Simulation summary

Within TASK, an O vacancy near the interface of amorphous HfO2 on amorphous InGa3Zn2O8 (5.0 Å into the amorphous InGa3Zn2O8 from interface 1, at a site bonded to 2 Ga + 1 Zn) (remark: one site in one model; shallow levels aren't counted; includes a wider rearrangement of the stack; a lower structure may be missing) is found to have a q for E_VBM ≤ EF ≤ E_CBM in a-InGa₃Zn₂O₈ of 2 e.